First-principles data

Task: estimate the HSE06 hybrid DFT result for an N vacancy near the interface of Al2SiO5 on GaN(0001) (1.5 Å into the GaN from interface 1, the Ga face, (0001), of GaN against Al2SiO5, at a site bonded to 4 Ga) (remark: one site in one model; the defect moves or rebonds away from this site; includes a wider rearrangement of the stack; not converged with the cell's size; this method missed its lab check).
Answer: transition level above valence band of GaN (+3/+1) 2.38 eV, transition level below conduction band of GaN (+3/+1) 0.83 eV, transition level above valence band of amorphous Al2SiO5 (+3/+1) 3.17 eV and transition level below conduction band of amorphous Al2SiO5 (+3/+1) 2.55 eV